Computed values

Task: estimate the PBE0 result for ScInAl2O6 (space group #146) (remark: doubtful: it includes the strain energy of another functional's geometry).
Answer: energy of mixing ΔE_mix (reference states: InAlO3 and ScAlO3, both in space group R3c) 3.408 meV/atom